Computed values

Within Slack's formula on r²SCAN's elastic constants, copper mercury oxide (Cu2HgO4) in P-1 is found to have a κ_L (Slack, 300 K) of 0.8 W/(m K).

Mg8Sn8Sb15P in C2 was studied in Slack's formula on r²SCAN's elastic constants, where its κ_L (Slack, 300 K) equals 0.9 W/(m K).

Within Slack's formula on r²SCAN's elastic constants, SnGe2O6 in C2/c is found to have a κ_L (Slack, 300 K) of 6.3 W/(m K).

InMo3Te3 in P63/m was studied in Slack's formula on r²SCAN+rVV10's elastic constants (remark: metallic, and in good metals electrons carry most of the heat; the lattice part leaves out scattering by electrons, so may be too high), where its κ_L (Slack, 300 K) equals 2.0 W/(m K).

Within Slack's formula on r²SCAN's elastic constants, Ba2SrWO6 in C2/m is found to have a κ_L (Slack, 300 K) of 2.3 W/(m K).

Ba2MgTeO6 in Fm-3m was studied in Slack's formula on r²SCAN's elastic constants, where its κ_L (Slack, 300 K) equals 15.7 W/(m K).

Within Slack's formula on r²SCAN's elastic constants, lithium strontium phosphide (Li2SrP2) in I4/mmm is found to have a κ_L (Slack, 300 K) of 30.8 W/(m K).

Within Slack's formula on r²SCAN's elastic constants, lanthanum yttrium scandium oxide (La8YSc7O24) in P-1 is found to have a κ_L (Slack, 300 K) of 5.0 W/(m K).